A (100) slab of AgGa2AsSe2 in I-4m2 (8.0 Å thin film) was studied in WC (remark: doubtful: it includes the strain energy of another functional's geometry), where its surface energy equals 0.50 J/m².
A (101) slab of TiNiGe2 in P4/nmm (10.1 Å thin film) was studied in r2SCAN meta-GGA, where its surface energy equals 1.60 J/m².
Within HSE03, the (100) surface of Pd6ZnSi in I4/mmm (8.1 Å film) (remark: doubtful: it includes the strain energy of another functional's geometry) is found to have a surface energy of 1.26 J/m².
Within PET-OMAD-S (machine-learned potential), a (010) slab of NbPdSi in Pnma (5.6 Å thin film) is found to have a surface energy of 2.46 J/m².
A (100) slab of Ni4Cu3Al in I4/mmm (9.0 Å thin film) was studied in HSE06 hybrid DFT (remark: doubtful: it includes the strain energy of another functional's geometry), where its surface energy equals 1.89 J/m².
Within DFT (PBEsol), the (101) surface of VIr2 in I41/amd (7.4 Å film) is found to have a surface energy of 3.45 J/m².
Within DFT-LDA, a (100) slab of NiAl2 in C2/m (12.8 Å thin film) is found to have a surface energy of 1.34 J/m².
Within vdW-DF-cx, a (110) slab of CsCl-type CaPd in Pm-3m (14.7 Å thin film) (remark: doubtful: it includes the strain energy of another functional's geometry) is found to have a surface energy of 0.95 J/m².
A (110) slab of ZrAg4 in I4/m (4.6 Å thin film) was studied in DFT-LDA (remark: doubtful: it includes the strain energy of another functional's geometry), where its surface energy equals 1.74 J/m².
Within r2SCAN+rVV10, a (010) slab of SrCrMn2F8 in Cmmm (11.1 Å thin film) (remark: not the ground state; doubtful: it includes the strain energy of another functional's geometry) is found to have a surface energy of 0.45 J/m².
Within DFT (PBEsol), the (100) surface of NiFe in P4/nmm (3.7 Å film) is found to have a surface energy of 2.79 J/m².
Within DFT-LDA, the (110) surface of Tl4ZrTe4 in C2/m (16.2 Å film) (remark: doubtful: it includes the strain energy of another functional's geometry) is found to have a surface energy of 0.38 J/m².
Within r2SCAN+D3(BJ), a (100) slab of Mg2Ga2Al3 in C2/m (14.2 Å thin film) (remark: doubtful: it includes the strain energy of another functional's geometry) is found to have a surface energy of 0.96 J/m².
A (100) slab of silver thioarsenate in I-42m (5.6 Å thin film) was studied in PET-OMat-S+D3(BJ) (machine-learned potential), where its surface energy equals 0.52 J/m².
Within rMS-RPBEl, a (100) slab of CaPt2AlGe in P4/nmm (8.2 Å thin film) (remark: doubtful: it includes the strain energy of another functional's geometry) is found to have a surface energy of 1.06 J/m².
A (11-20) slab of Mo2Ru3Ni in P3m1 (8.1 Å thin film) was studied in PET-OMat-S (machine-learned potential), where its surface energy equals 2.58 J/m².